Calculated properties

Calculations on VNaCs2I6 [P-3m1] (+1.5% shear deformation between [1-100] and [0001]) with MACE-MPA-0 (machine-learned potential) yield an energy relative to the unstrained cell of 0.097 meV/atom and a shear stress of 0.044 GPa. Calculations on Pt6CrV [P4/mmm] (biaxial ε_∥ = +1.5%, (001) plane) with BEEF-vdW (remark: doubtful) yield an energy relative to the unstrained cell of 5.461 meV/atom.